Compound; System; Functional; Remark; Energy of dissociation at 0 K [eV]
the gas-phase dissociation nPrCHO⁺ → CH2CH2CHO + CH3⁺; parent molecule: butanal; ωB97M-V//ωB97X-D3(BJ); not checked against measurements; 3.82
the gas-phase dissociation NbOBr3⁺ → NbOBr2 + Br⁺; -; ωB97M-V//ωB97X-D3(BJ); not checked against measurements; 4.65
gas-phase dissociation HCOOMe⁺ → CH2OCHO + H⁺; parent molecule: methyl formate; ωB97M-V//ωB97X-D3(BJ); not checked against measurements; 7.00
the gas-phase dissociation TiF(OH)⁻ → Ti(OH) + F⁻; -; ωB97M-V//ωB97X-D3(BJ); "not checked against measurements; a ground state's spin is unsure"; 4.00
gas-phase dissociation CoCp⁻ → Co⁻ + Cp; -; ωB97M-V//ωB97X-D3(BJ); "not checked against measurements; a structure keeps a stray imaginary mode"; 2.73
gas-phase dissociation Ta(NtBu)(NEtMe)2⁺ (rearranged) → Ta(NEtMe)2⁺ (rearranged) + NtBu; -; ωB97M-V//ωB97X-D3(BJ); "not checked against measurements; a ground state's spin is unsure"; 5.70
the gas-phase dissociation SnH2(AsH3)⁺ → SnH2⁺ (as loosely held pieces) + AsH3; -; ωB97M-V//ωB97X-D3(BJ); not checked against measurements; 0.67
reaction GeH2(OH)⁺(g) → GeH(OH)(g) + H⁺(g); -; ωB97M-V//ωB97X-D3(BJ); not checked against measurements; 7.70
H⁻ + SiHF dissociation channel of isolated SiH2F⁻; -; ωB97M-V//ωB97X-D3(BJ); not checked against measurements; 3.10
ZnCl2⁺ formation via neutral loss of CO from ZnCl2(CO)⁺ in the gas phase; -; ωB97M-V//ωB97X-D3(BJ); not checked against measurements; 1.23
reaction GeF3Br⁺(g) → GeF3(g) + Br⁺(g); -; ωB97M-V//ωB97X-D3(BJ); not checked against measurements; 3.32
gas-phase dissociation MoCp(CO)⁺ → Mo(CO) + Cp⁺; -; ωB97M-V//ωB97X-D3(BJ); not checked against measurements; 6.10
reaction RuClBr3⁺(g) → RuBr3(g) + Cl⁺(g); -; ωB97M-V//ωB97X-D3(BJ); not checked against measurements; 6.07
the gas-phase dissociation InMePh⁻ → InMe + Ph⁻; -; ωB97M-V//ωB97X-D3(BJ); not checked against measurements; 1.98
the gas-phase dissociation i-C3F7I⁺ → CF3CFI⁺ + CF3; parent molecule: heptafluoro-2-iodopropane; ωB97M-V//ωB97X-D3(BJ); not checked against measurements; 2.20
gas-phase dissociation GeH(vinyl)⁺ (rearranged) → GeH + C2H3⁺; -; ωB97M-V//ωB97X-D3(BJ); not checked against measurements; 4.33
reaction VCl3I⁺(g) → VCl2I⁺(g) + Cl(g); -; ωB97M-V//ωB97X-D3(BJ); "not checked against measurements; unsure, as CCSD(T) disagrees"; 2.86
the gas-phase dissociation HfH(iPr)3⁺ (rearranged) → Hf(iPr)3 + H⁺; -; ωB97M-V//ωB97X-D3(BJ); not checked against measurements; 9.78
gas-phase dissociation Zr(OtBu)2⁻ → Zr(OtBu)⁻ + OtBu; -; ωB97M-V//ωB97X-D3(BJ); not checked against measurements; 5.34
the gas-phase dissociation RhBr⁺ → Rh⁺ + Br; -; ωB97M-V//ωB97X-D3(BJ); "not checked against measurements; includes a large, rough spin-orbit shift; an atom's spin-orbit lowering may be too small"; 1.53
reaction WF5Cl⁺(g) → WF4Cl⁺(g) + F(g); -; ωB97M-V//ωB97X-D3(BJ); not checked against measurements; 1.92
gas-phase dissociation ZrMe⁻ → Zr + CH3⁻; -; ωB97M-V//ωB97X-D3(BJ); "not checked against measurements; an atom's spin-orbit lowering may be too small"; 3.17
gas-phase dissociation Ir(acac)(cod)⁺ → Ir(acac)⁺ + cod; acac: acetylacetonato, cod: 1,5-cyclooctadiene; ωB97M-V//ωB97X-D3(BJ); not checked against measurements; 5.05
gas-phase fragmentation of the rearranged MoHCl4⁺ cation to MoHCl3⁺ and atomic chlorine; -; ωB97M-V//ωB97X-D3(BJ); not checked against measurements; 3.13
anion dissociation (BHI⁻ → BI⁻ + H, gas phase); -; ωB97M-V//ωB97X-D3(BJ); not checked against measurements; 3.53
gas-phase dissociation ZnMe(OPh)⁻ → ZnMe + OPh⁻; -; ωB97M-V//ωB97X-D3(BJ); not checked against measurements; 1.21
breakup of the loosely bound anionic complex GaCl(NH3)⁻ into free Cl⁻ and neutral Ga(NH3) in vacuum; -; ωB97M-V//ωB97X-D3(BJ); "not checked against measurements; the ion is at best metastable; a dipole-bound anion wouldn't show in this basis"; 1.21
Br⁻ + VO dissociation channel of isolated VOBr⁻; -; ωB97M-V//ωB97X-D3(BJ); not checked against measurements; 2.35
dissociation of gaseous ZrCl(NH2)⁻ into ZrCl⁻ and NH2; -; ωB97M-V//ωB97X-D3(BJ); not checked against measurements; 4.36
the gas-phase dissociation TiEtCl2⁺ → TiEtCl⁺ + Cl; -; ωB97M-V//ωB97X-D3(BJ); not checked against measurements; 3.85
gas-phase dissociation SiMe3Cl⁺ → SiMe3⁺ + Cl; -; ωB97M-V//ωB97X-D3(BJ); not checked against measurements; 1.43
gas-phase dissociation SiMe(OH)2⁻ → SiMe(OH)⁻ + OH; -; ωB97M-V//ωB97X-D3(BJ); not checked against measurements; 4.98